When an intermediate of the gas-phase silylation Rh(hfac)(CO)2 + SiHCl3 → Rh(SiCl3)(CO)2 + Hhfac (singlet, whose only reacting bonds are the old Rh-O and the new Rh-Si; Hhfac: hexafluoroacetylacetone (enol), hfac: hexafluoroacetylacetonate) is calculated with ωB97X-D3(BJ), the interatomic distance R(Rh-O) for the bond cleaved during the reaction is 2.05 Å, the Mayer bond order (MBO) of the Rh–O bond cleaved during the reaction is 0.70, the interatomic distance R(H-Si) for the bond cleaved during the reaction is 2.49 Å, the Mayer bond order (MBO) of the H–Si bond cleaved during the reaction is 0.06, the Rh-Si internuclear distance for the bond formed in going from reactants to products is 2.29 Å and the Mayer bond order of the new Rh–Si bond made by the reaction is 0.96.